Calculated properties

Compound  Symmetry  Theory  Band gap increase from HSE06 to G0W0 [eV]
pyrochlore Ca2O7Ta2  -  derived from G₀W₀@HSE06  1.15
Ga2Si2O7  P21/c  derived from G₀W₀@HSE06  1.77
chalcopyrite BeGeP2  -  derived from G₀W₀@HSE06  0.35
Br3Cu2Rb  Cmcm  derived from G₀W₀@HSE06  0.34